Simulation summary

| compound | system | theory | remark | integrated IR absorption intensity per cell, polarised along the surface normal [km/mol] |
|---|---|---|---|---|
| Q³ α-cristobalite SiO2(101) surface (4.9 SiOH nm⁻²) | band of the symmetric Si-C stretch of CH3 bonded to Si (mixed with the symmetric Si-O stretch of O bonded to two Si; one mode per cell) at the reacting site before the step O-SiMe3* + WF6 → O-WF5* + SiMe3F (earlier: SiMe3(NMe2) binds at O-H and loses NMe2 as HNMe2), cell area 1.6 nm² | r2SCAN+rVV10 | not checked against measurements; less sure, as it couples to atoms that were held | 5.8 |